GGA-PBEsol gives TaV$_5$ [P2/m, #10] a calculated band-gap energy of 0.00 eV.